First-principles data

Within PET-OMat-S (machine-learned potential), the cadmium mercury tin sulfide Cd2HgSnS4 (#25) (at the lattice parameters of Cd2HgZnS4) is found to have a lowest optical phonon at the zone centre (negative if imaginary) of -59.44 cm⁻¹.